Computed values

Task: estimate the DFT-r2SCAN result for Ti2Ta9S2 [I4/mmm].
Answer: volume 17.7 Å³/atom

Q: What does DFT-r2SCAN give for Cu2S3 [P3m1]?
A: The volume is 17.1 Å³/atom.